{"formula": "RbNiO6I", "sg": "P312", "case": "at 1.5 GPa", "xc": "PET-OMat-S (machine-learned potential)", "average volume per atom [Å^3/atom]": 15}
{"formula": "GeSb2Te4", "sg": "I-4m2", "xc": "MACE-MPA-0 (machine-learned potential)", "average volume per atom [Å^3/atom]": 32}
{"formula": "Co5MoPtTi", "sg": "Pmm2", "xc": "PBEsol", "heat of formation [eV/atom]": -0.3}
{"formula": "Y2Zn2Pb", "sg": "P4/mbm", "xc": "HSEsol", "average volume per atom [Å^3/atom]": 23}
{"formula": "URhSn5", "sg": "P4/mmm", "xc": "HSEsol", "electronic DOS in a window of about ±0.2 eV centered on the Fermi energy [states/eV per atom]": 0.523, "degree of spin polarisation around EF [%]": 20.27, "maximum spin magnetic moment on a single atom [μB]": 2.304}
{"formula": "BaCoP2Rh4", "sg": "Immm", "xc": "PBEsol", "softest optical mode frequency at q = 0 (negative if unstable) [1/cm]": 89.18}
{"formula": "ReS6Ta2", "sg": "Cm", "xc": "rVV10", "bulk modulus K [GPa]": 56}
{"formula": "Ba3Cu6SiGe2", "sg": "C2/m", "case": "+2.25% biaxial strain in the (001) plane, other dimensions held", "xc": "HSE06", "remark": "doubtful", "strain energy [meV per atom]": 11.34}
{"formula": "C2Sc3", "sg": "P-3m1", "xc": "r2SCAN+SOC", "average volume per atom [Å^3/atom]": 17}
{"formula": "AgCNO", "sg": "P-1", "xc": "r2SCAN+D3(BJ)", "energy relative to the ordered Cmcm structure [meV per atom]": 16.20}
{"formula": "Fe2Mo", "sg": "P6_3/mmc", "case": "(11-20) in-plane biaxial strain of +0.75%", "xc": "EAM (force field)", "strain energy [meV per atom]": 1.636, "average in-plane stress (tensile positive) [GPa]": 2.649}
{"formula": "NiPd2", "sg": "I4/mmm", "case": "ferromagnetic (101) sheets with alternating magnetization", "xc": "HSE06", "magnetic moment per atom [μB/atom]": 0.0}
{"formula": "Au2MgMn", "sg": "Fm-3m", "xc": "SevenNet-l3i5 (machine-learned potential)", "longitudinal wave velocity of the polycrystalline aggregate [km/s]": 3.365, "polycrystalline shear wave velocity [km/s]": 1.233, "θD^el [K]": 161.7}
{"formula": "Ru4V5W", "sg": "P4/mmm", "xc": "PET-OMat-S (machine-learned potential)", "elastic stiffness constant C44 [GPa]": 93.63, "Poisson's ratio (Voigt–Reuss–Hill average)": 0.329, "longitudinal wave velocity of the polycrystalline aggregate [km/s]": 5.884, "polycrystalline shear wave velocity [km/s]": 2.974, "θD^el [K]": 413.7}
{"formula": "AlCo3RhTi3", "sg": "C222_1", "xc": "PBEsol", "heat of formation [eV/atom]": -0.6}
{"formula": "C5H5BrNO4Re", "sg": "P-1", "case": "at p = 3 GPa", "xc": "vdW-DF3-opt1", "calculated band gap [eV]": 2.7}
{"formula": "B4CrNb4Os", "sg": "P4/m", "xc": "PET-OMat-S (machine-learned potential)", "bulk modulus K [GPa]": 262}
{"formula": "BiBr6InNa2", "sg": "R3", "xc": "PBEsol", "θD^el [K]": 112.2}
{"formula": "CaFeO6RaSr", "sg": "F-43m", "xc": "SCAN", "magnetic moment per atom [μB/atom]": 0.4}
{"formula": "face-centered cubic Ta", "xc": "TPSS", "electronic DOS in a window of about ±0.2 eV centered on the Fermi energy [states/eV per atom]": 1.226, "mean carrier speed at the Fermi energy [10⁵ m/s]": 5.540}
{"formula": "O8SbTi3Zn2", "sg": "R-3m", "case": "(10-10) in-plane biaxial strain of +2%", "xc": "HSE12+SOC", "calculated band gap [eV]": 0.0}
{"formula": "CF2OS", "sg": "P2_1/c", "xc": "HSE06+D3(BJ)", "calculated band gap [eV]": 4.9}
{"formula": "Ba2SbBr", "sg": "R-3m", "xc": "HSE06", "bulk modulus K [GPa]": 21}
{"formula": "Bi2SbSc6Te3", "sg": "C2/m", "xc": "r2SCAN", "⟨dNN⟩ (Te site, 6-fold coordination) [Å]": 2.994}